hexagonal gadolinium nickel telluride Gd6NiTe2 (space group P-62m)
functional: r2SCAN meta-GGA
largest local moment: 7.46 Bohr magnetons
saturation magnetisation μ_0M_s: 2.24 T
absolute spin polarisation at the Fermi level: 10 %
ferromagnetic stabilization energy relative to the lowest competing magnetic order: 31 meV per magnetic atom